Simulation summary

[MACE-MPA-0 (machine-learned potential)] Cs₂RbTaO₈ (space group No. 121): shear modulus (Hill average) = 14.31 GPa, Young's modulus (Hill average) = 37.58 GPa, elastic constant C11 = 60.54 GPa, elastic constant C12 = 17.41 GPa, elastic constant C13 = 22.89 GPa, elastic constant C33 = 54.49 GPa